Computed values

compound & symmetry & system & lab value & theory & result \\
\hline
AlB2N2P & P3m1 & - & - & r2SCAN & heat of formation -0.73 eV per atom \\
B3 zinc oxide & - & -0.5% isotropic strain within the (111) plane & unstrained ZnO (zinc blende, F-43m): band gap 3.27 eV & HSE06 & calculated electronic band gap 2.31 eV \\